Computed values

formula & case & functional & remark & result \\
\hline
gaseous (cyclopentadienyl)tris(dimethylamido)titanium (TiCp(NMe2)3) & Ti atom (bonded to 3 N and 5 C), molecule in isolation & RPBE ΔSCF on r²SCAN+rVV10 geometries & its calibration, in a metal, may not carry over; less sure for a transition metal in a compound & core-level Ti 2p3/2 binding energy (from the vacuum level, calibrated to one measured line) 460.53 eV \\
bare TiN(100) & surface Ti atom (bonded to 5 N, and to Cl of the adsorbate; 0.1 Å below the adsorbate-free surface's top heavy atom; one of 3 alike) beside intact adsorbed Si(nPr)Cl3, coverage 0.86 per nm² & r²SCAN ΔSCF on r²SCAN+rVV10 geometries & its lab check passed, but had no case like this; its calibration, in a metal, may not carry over; at best metastable, as a reacted form is lower; a bond of the surface opens & core-level Ti 2p3/2 binding energy (from the Fermi level, calibrated to one measured line) 454.82 eV \\
clean C54-TiSi2(001) & surface Ti atom (bonded to 8 Si, and to F of the adsorbate; 0.1 Å above the adsorbate-free surface's top heavy atom; one of 3 alike) beside reacted SF6 (split into F3S (on Si) and 3 × F (on Ti)), surface concentration Γ = 0.64 nm⁻² & RPBE ΔSCF on r²SCAN+rVV10 geometries & its lab check passed, but had no case like this; the thin slab distorts; the surface is metastable, as it has a lower form; its calibration, in a metal, may not carry over; other products may be lower & core-level Ti 2p3/2 binding energy (from the Fermi level, calibrated to one measured line) 454.43 eV \\
Ti3AlC(001)/m-HfO2(001)/Ti3AlC(001) MIM structure & Ti atom (bonded to 2 O at 2.11 to 2.48 Å and 3 Al at 2.75 to 3.00 Å; bonded to the added O; in the electrode's outer plane) at O on C's site (2.1 Å into the electrode from the electrode's outer plane) in a stack & LAK ΔSCF on r²SCAN geometries & atoms' shifts narrowly missed their lab check; one small model of the interface; the stack's own moments are left out & core-level Ti 2p3/2 binding energy (from the Fermi level, calibrated to one measured line) 454.22 eV; core-level Ti 2p binding-energy shift (relative to the mean line inside the electrode without the defect) 0.10 eV \\
clean RuAl(110) & Ti atom (bonded to 4 F, and to Ru of the surface) of intact adsorbed TiF4, surface concentration Γ = 1.00 nm⁻² & RPBE ΔSCF on r²SCAN+rVV10 geometries & its lab check passed, but had no case like this; its calibration, in a metal, may not carry over; less sure for a transition metal in a compound & core-level Ti 2p3/2 binding energy (from the Fermi level, calibrated to one measured line) 455.53 eV \\
metal-insulator-metal stack of monoclinic (010) ZrO2 with (001) TiN electrodes and an additional oxygen dose of 5.5 × 10¹⁴ atoms/cm² & Ti atom (bonded to 1 O at 1.93 Å and 5 N at 2.06 to 2.24 Å; in the electrode's outer plane) in a stack & PBEsol ΔSCF on r²SCAN geometries & atoms' shifts narrowly missed their lab check; one small model of the interface & core-level Ti 2p3/2 binding energy (from the Fermi level, calibrated to one measured line) 456.25 eV; core-level Ti 2p binding-energy shift (relative to the mean line inside the electrode) 0.76 eV; initial-state part of the Ti 2p shift (relative to the mean line inside the electrode) 0.67 eV; final-state (screening) part of the Ti 2p shift (relative to the mean line inside the electrode) 0.09 eV \\
bare NiSi(010), in the setting Pnma, whose b is the shortest axis & Ti atom (bonded to 4 Cl, and to Si of the surface) of intact adsorbed TiCl4, coverage 0.89 per nm² & r²SCAN ΔSCF on r²SCAN+rVV10 geometries & its lab check passed, but had no case like this; the thin slab distorts; the surface is metastable, as it has a lower form; may be in another magnetic state; its calibration, in a metal, may not carry over; at best metastable, as a reacted form is lower; less sure for a transition metal in a compound & core-level Ti 2p3/2 binding energy (from the Fermi level, calibrated to one measured line) 453.68 eV \\
amorphous HfO2 layer between (001)-oriented TiN electrodes with an additional 5.2 oxygen atoms per square nanometre & Ti atom (bonded to 5 N at 2.05 to 2.13 Å; 2.2 Å from the defect's centre; 2.0 Å into the electrode from the electrode's outer plane) at an N vacancy (4.3 Å into the electrode from the electrode's outer plane) in a stack & LAK ΔSCF on r²SCAN geometries & atoms' shifts narrowly missed their lab check; one small model of the interface; the stack has a lower, rebuilt form; includes a wider rearrangement of the stack & core-level Ti 2p3/2 binding energy (from the Fermi level, calibrated to one measured line) 454.73 eV; core-level Ti 2p binding-energy shift (relative to the mean line inside the electrode without the defect) -0.20 eV \\
a-HfO2 with OH coverage of 6.7 nm⁻² & Ti atom (bonded to 4 Cl, and to O of the surface) of intact adsorbed TiCl4, surface concentration Γ = 0.84 nm⁻² & PBEsol ΔSCF on r²SCAN+rVV10 geometries & its lab check passed, but had no case like this; one small patch, and a learned potential made the glass; its calibration, in a metal, may not carry over; a bond of the surface opens; less sure for a transition metal in a compound & core-level Ti 2p3/2 binding energy (from the vacuum level of the adsorbate-free surface, calibrated to one measured line) 461.64 eV \\
(001)-oriented anatase TiO2 after surface hydroxylation (4.7 × 10¹⁴ terminal OH groups/cm²) & surface Ti atom (bonded to 6 O; 1.5 Å below the adsorbate-free surface's top heavy atom) beside the adsorbed product of the step O-H* + TiCl4 → O-TiCl3* + HCl, surface concentration Γ = 0.78 nm⁻² & HSE06 ΔSCF on r²SCAN+rVV10 geometries & its lab check passed, but had no case like this; the real surface's full reconstruction is left out; its calibration, in a metal, may not carry over; the product may have lower forms; less sure, as electrons probably drifted into a level that the hole pulls down; less sure for a transition metal in a compound & core-level Ti 2p3/2 binding energy (from the vacuum level of the adsorbate-free surface, calibrated to one measured line) 463.78 eV \\
amorphous Al2O3 capacitor with TiN(001) electrodes & mean line of the regular Ti atoms inside the electrode in a stack & PBEsol ΔSCF on r²SCAN geometries & one small model of the interface; the stack has a lower, rebuilt form & core-level Ti 2p3/2 binding energy (from the Fermi level, calibrated to one measured line) 455.61 eV \\
NH2/NH-terminated β-Si3N4(0001) with 6.0 NH2 nm⁻² and 6.0 NH nm⁻² & Ti atom (bonded to 4 Br, and to N of the surface) of intact adsorbed TiBr4, surface concentration Γ = 0.67 nm⁻² & HSE06 ΔSCF on r²SCAN+rVV10 geometries & its lab check passed, but had no case like this; its calibration, in a metal, may not carry over; less sure, as electrons probably drifted into a level that the hole pulls down; less sure for a transition metal in a compound & core-level Ti 2p3/2 binding energy (from the vacuum level of the adsorbate-free surface, calibrated to one measured line) 461.40 eV \\
orthorhombic Hf0.5Zr0.5O2 slab between the (111) surfaces of two TiN electrodes & Ti atom (bonded to 6 N at 2.11 to 2.14 Å; 2.4 Å into the electrode from the electrode's outer plane that the polarization points towards) in a stack & r²SCAN ΔSCF & atoms' shifts narrowly missed their lab check; one small model of the interface; the stack's own moments are left out & core-level Ti 2p3/2 binding energy (from the Fermi level, calibrated to one measured line) 455.14 eV; core-level Ti 2p binding-energy shift (relative to the mean line inside the electrode) 0.02 eV \\
clean NiAl(110) & Ti atom (bonded to 4 N, and to 2 Ni of the surface) of intact adsorbed Ti(NMe2)4, surface concentration Γ = 1.08 nm⁻² & PBEsol ΔSCF on r²SCAN+rVV10 geometries & its lab check passed, but had no case like this; its calibration, in a metal, may not carry over; less sure for a transition metal in a compound & core-level Ti 2p3/2 binding energy (from the Fermi level, calibrated to one measured line) 455.20 eV \\
adsorbate-free Ru(0001) & Ti atom (in Cl3Ti; bonded to 3 Cl, and to Ru of the surface) of the adsorbed product of the step TiCl4 → TiCl3* + Cl*, surface concentration Γ = 0.99 nm⁻² & r²SCAN ΔSCF on r²SCAN+rVV10 geometries & its lab check passed, but had no case like this; its calibration, in a metal, may not carry over; the product may have lower forms; less sure for a transition metal in a compound & core-level Ti 2p3/2 binding energy (from the Fermi level, calibrated to one measured line) 454.61 eV \\
adsorbate-free Ti(0001) & surface Ti atom (bonded to 12 Ti; 2.2 Å below the surface's top heavy atom; one of 16 alike) & PBEsol ΔSCF on r²SCAN+rVV10 geometries & its lab check passed, but had no case like this & core-level Ti 2p3/2 binding energy (from the Fermi level, calibrated to one measured line) 453.70 eV; core-level Ti 2p3/2 binding-energy shift (relative to the substrate's own line) -0.04 eV \\